First-principles data

rev-vdW-DF2//r²SCAN+rVV10 run on bare monoclinic ZrO2(001), etch step *Zr + *OH + HCl(g) → *Zr-Cl + H2O(g) (HCl turning OH into H2O; once the site has reacted with 1 HCl), 1.07 nm² cell (remark: not checked against measurements; includes a rearrangement after desorption; the reference surface relaxed to a lower form; the surface is metastable, as it has a lower form) finished: desorption energy of the gas-phase product = 0.09 eV
rev-vdW-DF2 run on freestanding 1T-PtSe₂ monolayer with one Sn adatom (remark: depends on the cell's size; not checked against measurements) finished: binding energy of the free neutral atom to the sheet (positive if bound) = 2.26 eV
r2SCAN run on amorphous InGaZnO₄ cooled from the melt at 3 K/ps, In atom (bonded to 6 O; 3.57 Å from the defect) at an O vacancy (charge +2; the missing O was bonded to 2 Ga and 2 Zn; nearest metals Ga at 2.1 Å, Zn at 2.2 Å, Zn at 2.3 Å, Ga at 2.4 Å and In at 3.4 Å) (remark: not checked against measurements; a learned potential made the glass; without the cell's charged background, about 0.2 eV higher per unit of positive charge; with the core hole its sign may differ) finished: initial-state In 1s binding energy relative to the average for indium in the defect-free film = 0.41 eV, initial-state contribution to the In 1s binding energy shift, referenced to the same atom with no defect present = 0.17 eV
rev-vdW-DF2//r²SCAN+rVV10 run on Zr(NEtMe)4 adsorbed on a free monolayer of MoS2, with one top S in 16 missing, coverage 0.72 per nm², intact (remark: not checked against measurements; the gap nearly closes, so it's sensitive to the cell and method) finished: energy of adsorption, negative when adsorption is favorable = -0.94 eV